r²SCAN-D4/SMD//B3LYP-D4 gives the water-phase oxidation of Si-Si in the silicon model cluster SiH(SiH3)F-SiH3 by peroxyacetic acid with HF (3 further explicit waters, etchant at 1 mol/L, its parts already together, multistep oxidation) (remark: this method missed its lab check; in ωB97M-V/SMD it lies below a neighboring minimum, so is no barrier from that side) a Gibbs energy of the first transition state relative to the separated reactants (Si-O forms and H transfer, 25 °C) of 34.1 kJ/mol. DFT (r2SCAN) gives a free-standing 1.13 nm thick (11-20) film of hexagonal molybdenum phosphide (MoP) in #187 (7 atomic layers, with 5.6 F atoms/nm² adsorbed in an ordered layer on the top face, 300 K, current along [0001]) (remark: not checked against measurements; magnetic here, unlike the bulk, perhaps spuriously; functionals differ widely on its moments) a ballistic conductance per width of 7.41 G₀/nm, a ballistic conductance per cross-sectional area of 0.507 ×10¹⁵ S/m², a ratio to the bulk's ballistic conductance per area of 0.690, a ratio to the bulk's conductivity (at the same constant relaxation time) of 0.451, a share of the ballistic conductance in the majority spin channel of 55 % and a ratio to the clean film's ballistic conductance (along the same crystal direction) of 1.10. CCSD(T)//ωB97X-D3(BJ) gives the gas-phase dissociative ionization e⁻ + ZnEt2(OH2) → ZnEt2⁺ + H2O + 2 e⁻ (remark: not checked against measurements) a thermochemical threshold energy at 0 K of 8.46 eV. PBE0-D3(BJ)//ωB97X-D3(BJ) gives the reactant complex of the gas-phase ligand exchange Rh(CH2CHCH2)3 + Zn(C2H5)2 → Rh(CH2CHCH2)2(C2H5) + Zn(CH2CHCH2)(C2H5) (singlet) (remark: not checked against measurements) an enthalpy at 298 K relative to the separated reactants of -14.5 kJ/mol. DFT (r2SCAN) gives an interstitial metal atom, Ta, in organosilicate low-k dielectric (SiCOH) with [CH3]/[Si] = 2/3 (Fermi level at mid-gap) (remark: not checked against measurements; the glass is a bond-switching model; a higher charge may be more stable) a most stable charge state of 1 e. HSE06-D3(BJ)//r²SCAN+rVV10 gives a neutral As atom on Si's site in (11-20)-oriented 4H-SiC with its surface capped by H atoms (1.07 nm² cell) (remark: its k-points omit Γ, so the gap may be too wide) a calculated gap of the thin slab with its surface states (with As in the top atomic layer) of 1.82 eV, a highest occupied level of the slab (with As in the top atomic layer, relative to vacuum) of -4.74 eV, a lowest unoccupied level of the slab (with As in the top atomic layer, relative to vacuum) of -2.92 eV, a calculated gap of the thin slab with its surface states (with As in the top atomic layer, without that site's H) of 4.03 eV, a highest occupied level of the slab (with As in the top atomic layer, without that site's H, relative to vacuum) of -5.77 eV and a lowest unoccupied level of the slab (with As in the top atomic layer, without that site's H, relative to vacuum) of -1.73 eV. r²SCAN on HSE06 geometries gives Si on Hf's site next to Ti on Hf's site in HfO2 in Pca21 (charge -3, spin 3/2, about C1 symmetry, nucleus: Hf with 7 O at 2.09 to 2.19 Å, 3.91 Å from the atom with the most spin) (remark: hardly checked against measurements for such a metal; a state with opposed spins is lower; the ground state is unsure; the electron may be partly the host's own; the isotropic part lacks core polarization) an isotropic ¹⁷⁷Hf hyperfine coupling a of 3.63 MHz and an axial ¹⁷⁷Hf hyperfine coupling b (A∥ = a + 2b) of 0.18 MHz. DFT (r2SCAN) gives a Ga atom (neighbours O at 1.81, 1.83, 1.90 and 1.93 Å; nearest metal Ga at 2.74 Å; 2.48 Å from the defect) at interstitial H (charge +1; as a hydroxyl; nearest metals Ga at 2.5 Å, Ga at 2.5 Å, Ga at 2.8 Å, Zn at 3.1 Å and Zn at 3.3 Å) in amorphous gallium-zinc oxide (5:1 Ga:Zn) (remark: such values missed their lab check; a learned potential made the glass) a quadrupole coupling C_Q of ⁷¹Ga of -28.3 MHz and a field-gradient asymmetry η of 0.62. RPBE gives a single Sn adatom on bare CoSi2(111), ending in a Si-Co-Si trilayer (unreacted with the surface) (remark: the same calculation in r2SCAN+rVV10 missed its lab check) a binding energy against the free atom (positive if bound) of 3.86 eV. DFT (r2SCAN) predicts that an O atom (bonded to 1 In and 3 Zn; 3.57 Å from the defect) at interstitial H (charge -1; as a hydroxyl; nearest metals Zn at 2.4 Å, Zn at 2.9 Å, In at 2.9 Å, Zn at 2.9 Å and In at 3.0 Å) in amorphous In-Zn oxide (In:Zn = 1:3) (remark: such values missed their lab check; a learned potential made the glass; it may ionize in a larger cell; metals trap two of the electrons, and in HSE06 such forms are almost never as stable as charge +1; includes a lasting rearrangement of the glass) has a quadrupole coupling C_Q of ¹⁷O of -1.70 MHz and a field-gradient asymmetry η of 0.65. r²SCAN on HSE06 geometries gives the (Zn(Ga) + Fe(Ga)) complex in β-gallium oxide in #12 (charge +2, spin 3, on the Ga site with 4 O at a mean 1.84 Å and the Ga site with 6 O at a mean 2.00 Å, about C1 symmetry, nucleus: Ga with 4 O at 1.82 to 1.87 Å, 6.59 Å from the atom with the most spin) (remark: the ground state is unsure; the isotropic part lacks core polarization; in a test radical the isotropic part was over 25% off the all-electron value) an isotropic ⁶⁹Ga hyperfine coupling a of -12.8 MHz and an axial ⁶⁹Ga hyperfine coupling b (A∥ = a + 2b) of 0.25 MHz. HSE06-D3(BJ)//r²SCAN+rVV10 with a ωB97M-V cluster correction predicts that the reaction O-AlMe(OH)* + H2O → O-Al(OH)2* + CH4 (co-reactant's ligand exchange; following O-H* + AlMe3 → O-AlMe2* + CH4 and then O-AlMe2* + H2O → O-AlMe(OH)* + CH4; the grafted Al is bonded to one O and one OH of the surface) on (101)-oriented alpha-cristobalite SiO2 with a silanol number of 4.9 OH/nm2 (all single silanols) (1.63 nm² cell) (remark: not checked against measurements; includes a rearrangement of the surface) has an adsorption energy before reaction (negative if bound) of -1.05 eV. harmonic transition-state theory on RPBE//rev-vdW-DF2 gives the reaction Al(CH3)2Cl* → Al(CH3)Cl* + CH3* on Al-terminated γ-TiAl(110) precovered with 17.5 F per nm² (1.37 nm² cell) (remark: the surface itself rearranges; the layer has a lower arrangement that the search missed; the barrier may be too high, as the path starts above the reactants' lowest state; the search may have missed a lower arrangement of the layer; may include a further rebuilding of the surface; DFT didn't follow the whole path; may be too fast, as any rise to the separated fragments isn't counted) a log10 of the forward rate constant in s⁻¹ (200 °C) of 0.1, a log10 of the forward rate constant in s⁻¹ (300 °C) of 2.3 and a log10 of the forward rate constant in s⁻¹ (400 °C) of 3.9. DFT-PBEsol predicts that S on Cu sites at the coincidence-matched interface of TiN(001) with Al-terminated θ-CuAl2(001) (one solute atom per 0.72 nm², matched at 1:4 surface cells, rotated by 0°, TiN strained by 0.3% and 0.3%) (remark: not checked against measurements; an idealized interface, with no sites tried inside the TiN; the solute relaxes over 1 Å off that site) has a segregation energy from its most stable form, off the lattice sites beside an empty Cu site, in bulk CuAl2 (negative if bound) (most stable site) of -0.68 eV. PBEsol ΔSCF on r²SCAN+rVV10 geometries gives a C atom (in C2H5; bonded to 3 H and C) of the adsorbed product of the step ZnEt2 → ZnEt* + Et* on bare TiN(100) (coverage 0.86 per nm²) (remark: its lab check passed, but had no case like this; the product may have lower forms) a core-level C 1s binding energy (from the Fermi level, calibrated to one measured line) of 284.85 eV. r²SCAN+rVV10//rev-vdW-DF2 gives SiHI2 adsorbed at 4.8 CH3 nm⁻² precoverage on the Si-terminated tetragonal WSi2(112) surface (1.24 nm² cell) (remark: the same calculation in rev-vdW-DF2 missed its lab check on clean surfaces; the surface itself rearranges; the layer rearranges into a higher form than its reference, and a lower one may exist) a formation energy (against HI(g), SiH4(g) and H2(g)) of -1.64 eV.